r2SCAN ΔSCF on HSE06 geometries gives a Si atom (bonded to 3 O at 1.62 to 1.64 Å and 1 Si at 2.43 Å; 1.3 Å from the defect's centre; 2.9 Å into the amorphous SiO2 from the interface) at an O vacancy (charge 0; 3.9 Å into the amorphous SiO2 from the interface) in a stack of atomistic model 2 of SiO2 on the (001) surface of silicon (remark: atoms' shifts narrowly missed their lab check; one small model of the interface; the frozen core made Si's shifts 12% too large in test molecules) a defect-induced shift in the Si 2p binding energy of the same atom of -0.55 eV.